Simulation summary

GGA-PBEsol predicts that Sc2Pt2Al (Immm) has a bulk modulus of 140 GPa.
MS-PBEl gives Ba$_2$Br$_2$MgS$_2$ (I4/mmm, no. 139) an energy of formation of -2.0 eV/atom.